Computed values

Formula & System & Method & Remark & Zn 2p XPS binding-energy shift from the element's average in the defect-free film (mean over 7 Zn-occupied sites) [eV] & Lower end of the range of Zn 2p binding-energy shifts ΔEb at 7 Zn sites (zero at the Zn mean of the film without defects) [eV] & Highest Zn 2p core-level shift among 7 Zn sites, relative to the mean Zn 2p binding energy of the defect-free film [eV] \\
\hline
InGaZnO₄ quenched into the amorphous state at 3 K ps⁻¹ & nearest metal to an H on metal at an O vacancy holding one H (charge -1; with two electrons trapped on metals) & LAK ΔSCF on r²SCAN geometries & not checked against measurements; a learned potential made the glass; without the cell's charged background, about 0.2 eV higher per unit of positive charge; some sites may ionize in a larger cell; most sites are probably less stable than at charge +1 & 0.06 & -0.43 & 0.29 \\